Al1 As1 (F-43m), in shear on (110) along [1-10], other stresses relaxed
functional: DFT (r2SCAN)
shortest Al–As bond length at peak stress among bonds present in the unstrained crystal: 2.49 angstrom
maximum Al–As bond length at peak stress (bonds as defined in the unstrained crystal): 2.51 angstrom